Computed values

YNiRhGe2 in P4/nmm
functional: HSE06
calculated E_g: 0.00 eV

PuP2O6F2 in C2/m
functional: HSE06
calculated E_g: 3.00 eV

Bi2SeS2 in Immm
functional: HSE06
calculated E_g: 1.25 eV

Sr2Pd4AlGe3 in P-4m2
functional: r²SCAN
calculated E_g: 0.00 eV